First-principles data

Within DFT (PBE), Yb3SnO [Pm-3m] is found to have an electronic density of states near the Fermi level (within about 0.2 eV) of 0.647 states/eV per atom, a G_H of 46.08 GPa, a Young's modulus (Voigt–Reuss–Hill average) of 110.6 GPa, a c11 of 119.4 GPa, a c12 of 32.38 GPa and a c44 of 47.87 GPa.

NaCuO [No. 123] was studied in HSEsol, where its calculated electronic band gap equals 2.0 eV.

In₅Ga₃Se₈ [No. 156] was studied in r2SCAN+D3(BJ), where its enthalpy of formation equals -0.6 eV per atom.

MgSnCSe [No. 160] was studied in DFT-LDA, where its c44 equals 4.00 GPa, its polycrystalline Poisson's ratio ν (Hill average) equals 0.383, its v_L (polycrystal) equals 3.930 km/s, its polycrystalline shear wave velocity equals 1.714 km/s and its θ_D^el equals 207.3 K.

Within GW (G₀W₀@PBE), CsRbMg2Cl6 [P-6m2] (-3% biaxial strain in the (0001) plane) is found to have a calculated electronic band gap of 7.7 eV.

MoCr₂Sn₆ [No. 21] was studied in DFT (PBE), where its electronic density of states near the Fermi level (within about 0.2 eV) equals 0.738 states/eV per atom, its spin polarisation of the electronic states near the Fermi level equals 28.62 % and its max. atomic spin moment m_s equals 2.937 μB.

Ti3MoSi3Ge [Pmm2] was studied in DFT (PBEsol), where its average volume per atom equals 15 Å3/atom.

Pt₂Ru₂GeSi₃ [No. 6] was studied in SCAN (remark: doubtful), where its electronic density of states near the Fermi level (within about 0.2 eV) equals 0.079 states/eV per atom.